Simulation summary

At the HSE06 level, Br$_{6}$MgRbSb(11-20) in P312, no. 149 (slab thickness = 10.6 Å) shows a calculated E$_{g}$^dir of 3.643 eV. At the HSE06 level, F$_{2}$O$_{3}$Sr$_{2}$Ti(100) in P4/nmm, no. 129 (slab thickness = 5.6 Å) shows a calculated E$_{g}$^dir of 4.755 eV.